Computed values

PET-OMat-S (machine-learned potential) run on Ti₅NbC₃ (space group C2/m, no. 12), Mg on the Ti site (MgTi) (site 2 of 4), site fraction 1/20 finished: substitutional energy = 2.14 eV
HSE06 hybrid DFT run on Ba₂Sr₂PbTe₅ (space group Amm2, no. 38) finished: mean separation ⟨d⟩ between barium and its 6 closest neighbors = 3.423 angstrom